| Formula | Theory | Remark | Result |
|---|---|---|---|
| single Au atom adsorbed on free-standing pentagonal PdS₂ monolayer | hybrid DFT (HSE06) | - | favoured charge state q for EF in the middle of the gap 0.00 e; highest thermodynamically stable charge state 1 e; lowest accessible stable charge state q -1 e |
| In adatom on free-standing monolayer h-BN | rev-vdW-DF2 | a further charge may be stable | favoured charge state q for EF in the middle of the gap 0.00 e |
| Janus 2H WSSe monolayer (no substrate) with substitutional Mo_W | dielectric-dependent range-separated hybrid r²SCAN | - | favoured charge state q for EF in the middle of the gap 0.00 e; sole thermodynamically stable charge 0.00 e |
| Bi adatom on free-standing monolayer GaS | hybrid DFT (HSE06) | a charge is only barely stable | favoured charge state q for EF in the middle of the gap 0.00 e; highest thermodynamically stable charge state 1 e; lowest accessible stable charge state q -1 e |
| Pt on S's site in free-standing monolayer 1T-PtS2 | r²SCAN+rVV10 | - | favoured charge state q for EF in the middle of the gap 0.00 e |
| Cr_Mo+V_S defect complex in free-standing 2H-MoS₂ single layer | dielectric-dependent range-separated hybrid r²SCAN | - | favoured charge state q for EF in the middle of the gap 0.00 e; highest thermodynamically stable charge state 1 e; lowest accessible stable charge state q -1 e |
| free-standing 2H-phase WSe₂ monolayer with one Se atom replaced by CH₂ | r²SCAN+rVV10 | - | favoured charge state q for EF in the middle of the gap 0.00 e |
| Nb on W's site beside an adatom of H in free-standing monolayer 2H-WS2 | rev-vdW-DF2 | - | favoured charge state q for EF in the middle of the gap 0.00 e |
| O adatom on free-standing monolayer GaSe | dielectric-dependent range-separated hybrid r²SCAN | a charge is only barely stable | favoured charge state q for EF in the middle of the gap 0.00 e; highest thermodynamically stable charge state 0.00 e; lowest accessible stable charge state q -2 e |
| substitutional Bi on the P site in freestanding single-layer black phosphorus | hybrid DFT (HSE06) | - | favoured charge state q for EF in the middle of the gap 0.00 e; sole thermodynamically stable charge 0.00 e |
| Se-substitutional Te in freestanding ML 1T-PtSe₂ | hybrid DFT (HSE06) | - | favoured charge state q for EF in the middle of the gap 0.00 e; sole thermodynamically stable charge 0.00 e |
| Te-site Sn in free-standing 2H-MoTe₂ single layer | rev-vdW-DF2 | - | favoured charge state q for EF in the middle of the gap 0.00 e |
| Se-site Te in free-standing 2H-MoSe₂ single layer | r²SCAN+rVV10 | - | favoured charge state q for EF in the middle of the gap 0.00 e |
| Te-site Cl in free-standing 2H-WTe₂ single layer | dielectric-dependent range-separated hybrid r²SCAN | - | favoured charge state q for EF in the middle of the gap 1 e; highest thermodynamically stable charge state 1 e; lowest accessible stable charge state q -1 e |
| Janus 2H MoSSe monolayer (no substrate) with substitutional O_Se | r²SCAN+rVV10 | - | favoured charge state q for EF in the middle of the gap 0.00 e |
| S-substitutional Hf in freestanding ML 1T-HfS₂ | hybrid DFT (HSE06) | a further charge may be stable; a charge is only barely stable | favoured charge state q for EF in the middle of the gap 2 e; highest thermodynamically stable charge state 2 e; lowest accessible stable charge state q -1 e |